Computed values

Task: estimate the DFT-r2SCAN result for an N vacancy in a stack of orthorhombic Hf0.5Zr0.5O2 between TiN(111) electrodes with 5.6 more O per nm² (1.1 Å inside the electrode from interface 1, at a site bonded to 6 Ti, 6.3×10¹³ per cm²) (remark: one site in one model; not checked against measurements).
Answer: formation energy at the electrode's Fermi level (against N2 molecules) 3.59 eV

Q: What does LAK give for Ti on Hf's site in a stack of amorphous HfO2 between TiN(001) electrodes (2.1 Å from the electrode's outer plane at interface 1, at a site bonded to 1 N + 5 O, 8.6×10¹³ per cm²) (remark: one site in one model; not checked against measurements)?
A: The formation energy at the electrode's Fermi level (against hcp Ti and hcp Hf) is 0.57 eV.

Task: estimate the DFT-r2SCAN result for O interstitial in a TiN(001)/amorphous ZrO₂/TiN(001) stack (interface #1, 1.9 Å from the electrode's outermost atomic layer, 8.6×10¹³/cm²) (remark: one site in one model; includes another atom's leaving its site; includes a wider rearrangement of the stack; not checked against measurements).
Answer: formation energy at the electrode's Fermi level (against O2 molecules) -6.18 eV

Task: estimate the DFT-r2SCAN result for an O vacancy in an W(110)/amorphous HfO₂/W(110) stack with 6.2 more O per nm² (1.4 Å from the outermost atomic plane of the electrode at interface 2, coordinated by 1 Hf and 3 W, 8.8×10¹³ cm⁻²) (remark: one site in one model; not checked against measurements).
Answer: formation energy at the electrode's Fermi level (against O2 molecules) 4.85 eV, scavenging energy to move this site's O into the electrode (negative if favourable) (between the electrode's inner atoms) 4.93 eV and energy to move this site's O to the nearer interface (negative if favourable) 0.53 eV